Computed values

[LAK ΔSCF on r2SCAN geometries] InGaZnO4 in a low-density amorphous state at 5.24 g/cm³, Ga atom (neighbours O at 1.83, 1.84, 2.00, 2.02 and 2.04 Å; nearest metal Ga at 2.80 Å), quenched sample no. 3, free of defects (remark: not checked against measurements; a learned potential made the glass): ΔBE(Ga 2p) relative to the Ga mean in the defect-free film = 0.27 eV